DFT results

We ran HSEsol on cubic CeRh3 (space group Pm-3m) and found that its formation energy is -0.7 eV per atom.

We ran DFT (LDA) on monoclinic KCu3S2 (space group C2/m) and found that its formation energy is -0.5 eV per atom.